Simulation summary

At the GGA-PBE level, Ir4Pd (C2/m, #12) shows a lattice constant a of 9.104 Å, a lattice constant b of 2.743 Å, a lattice constant c of 6.727 Å, a density of 19.87 g/cm³, a mean distance to the nearest neighbour of 2.706 Å and a β of the conventional cell of 119.5 °.

According to GGA-PBEsol, a (100)-oriented LaCu2Si2 surface (I4/mmm, #139) (8.2 Å slab) has a work function of 3.93 eV.